Calculated properties

Substitutional cobalt in Cu (#225) was studied in RPBE + defect scattering theory (remark: the functionals differ widely), where its specific residual resistivity (dilute limit) equals 5.42 μΩ cm per at.%.

Within LC-ωPBE-D3(BJ)/SMD//B3LYP-D4, the aqueous Al(OH)2(H2O)-NHAl(OH)2(H2O) + HF + H3O⁺ reaction (Al–N cleavage, AlN cluster model) (3 more waters included explicitly, 1 mol dm⁻³ etchant with its components already associated, metal first takes up the new ligand) (remark: this method missed its lab check; the change with temperature is unreliable; the metal has fewer neighbors than in many solids, so may react far more easily than its film; the metal may hold too few waters; ωB97M-V's barriers on metals are below measured ones; forms with a further bridge, which can be much lower, were left out) is found to have a lg(k/s⁻¹) per bond from Eyring theory at 80 °C and c(preassociated etchant) = 1 mol/L of 0.8.

Within ωB97M-V/C-PCM//B3LYP-D4, aqueous-phase Si–N bond breaking by H2SO4 in silicon nitride modeled by the SiF3-N(SiH3)2 cluster (explicit solvation by 3 extra waters, 1 molar etchant in preassociated form, associative channel) (remark: this method missed its lab check) is found to have a Gibbs free energy of the fourth intermediate (adduct) relative to the separated reactants at 25 °C of 18.3 kJ/mol, a Gibbs energy at 25 °C of the fifth transition state, in which the silicon–nitrogen bond breaks, measured from the separate reactants of 28.9 kJ/mol and a product-complex free energy at 25 °C, referenced to the free reactants of -8.3 kJ/mol.

Within DFT-r2SCAN, an O atom (bonded to 2 In and 1 Ga; 3.19 Å from the defect) at an O vacancy holding one H (charge +1; as H on metal; the missing O was bonded to 3 In and 1 Ga; nearest metals In at 2.1 Å, In at 2.4 Å, In at 2.5 Å, Ga at 3.2 Å and Ga at 3.4 Å) in amorphous ternary oxide containing indium and gallium in a mole ratio of 3 to 1 (remark: not checked against measurements; a learned potential made the glass; includes a lasting rearrangement of the glass; without the cell's charged background, about 0.2 eV higher per unit of positive charge; with the core hole its sign may differ) is found to have an initial-state O 1s core-level binding energy shift relative to the O average in the defect-free film of -0.18 eV and an initial-state O 1s core-level binding energy shift relative to the same atom in the defect-free structure of -0.23 eV.

Within DFT-HSE06, a barium-on-hafnium substitution in m-HfO2 is found to have a free-to-bound emission linewidth at 300 K (electron capture in charge state -1) of 0.81 eV.

The reaction O(surface) + F2(g) → 2 F(surface) + 1/2 O2(g) on fluorinated wurtzite ZnO(0001), with 5.6 bridging F per nm², after replacing 5.5 O per nm² by 2 F each (1.08 nm² cell) was studied in RPBE//r2SCAN+rVV10 (remark: not checked against measurements; the polar slab has an unscreened field), where its average reaction energy from zero to this coverage equals -4.28 eV.

An In atom (neighbours O at 2.05, 2.09, 2.10, 2.16 and 2.20 Å; nearest metal Ga at 3.00 Å; 4.78 Å from the defect) at an O vacancy holding one H (charge 0; as H on metal; the missing O was bonded to 3 In and 1 Zn; nearest metals In at 1.8 Å, Zn at 2.2 Å, In at 2.5 Å, In at 2.7 Å and In at 2.8 Å) in amorphous InGaZnO4 with a low mass density of 5.53 g cm⁻³ was studied in LAK on r2SCAN geometries (remark: a learned potential made the glass; it may ionize in a larger cell; this form is never the stable one in HSE06), where its Ns↑ − Ns↓ in the atom's PAW sphere equals 0.002 electrons, its p contribution to the atom's net spin in its projector augmented-wave (PAW) sphere equals 0.000 electrons and its d contribution to the atomic spin moment inside the PAW sphere equals 0.000 electrons.

boron-doped wurtzite Al0.75Sc0.25N (4.17% of cation sites) (zero stress, one Al34Sc12B2N48 special quasirandom structure (SQS)) was studied in r2SCAN+rVV10, where its density equals 3.382 g/cm^3, its effective polar phonon frequency perpendicular to c equals 614 cm^-1 and its effective polar phonon frequency along the c axis equals 506 cm^-1.

the gas-phase dissociative electron attachment e⁻ + ZrMe4 → ZrMe3⁻ + CH3 was studied in PBE0-D3(BJ)//ωB97X-D3(BJ) (remark: not checked against measurements), where its thermodynamic threshold (T = 0 K) equals 2.74 eV.

interstitial H near the interface of nitrided SiO2 on 4H-SiC(11-20) (3.8 Å inside a-SiO2 from interface 2, coordinated by 1 N (q = +1) or 1 Si (q = -1)) was studied in DFT-r2SCAN (remark: one site in one model; shallow levels aren't counted; its depth differs with its charge), where its stable charge state at the VBM of 4H-SiC equals 1 e and its lowest-formation-energy charge state at the 4H-SiC conduction band minimum equals -1 e.

Within transition-state theory on rev-vdW-DF2//r2SCAN+rVV10, the reaction N-MoF5* + NH3 + NH3 → N-MoF4(NH2)* + NH3·HF (co-reactant's ligand exchange; following N-H* + MoF6 → N-MoF5* + HF; the grafted Mo is bonded to one N of the surface; one surface proton has also moved) on β-Si3N4(0001) with 6.0 NH2 and 6.0 NH per nm² (1.50 nm² cell) (remark: r2SCAN+rVV10 missed its lab check on barriers; the products lie above the transition state; the relay never takes the proton) is found to have a log10 k (s⁻¹) for barrier crossing from the adsorbed state, 100 °C of 1.9, a log10 k (s⁻¹) for barrier crossing from the adsorbed state, 200 °C of 3.9, a log10 k (s⁻¹) for barrier crossing from the adsorbed state, 300 °C of 5.3 and a log10 k (s⁻¹) for barrier crossing from the adsorbed state, 400 °C of 6.2.

Within r2SCAN+rVV10, polar o-Hf0.25Zr0.75O2 with 12.5% of the cations replaced by Gd and 3.12% of the O sites left vacant as compensation (zero stress, one Zr21Hf7Gd4O62 special quasirandom structure (SQS)) (remark: the polar phase is strongly distorted; a more distorted form of the stress-free polar phase is lower) is found to have an effective coordination number of gadolinium of 7.1, a mean interatomic distance from Gd to its bonded neighbors of 2.328 Å, an effective coordination number of zirconium of 6.4, a mean interatomic distance from Zr to its bonded neighbors of 2.139 Å, an effective coordination number of hafnium of 6.6 and a mean interatomic distance from Hf to its bonded neighbors of 2.131 Å.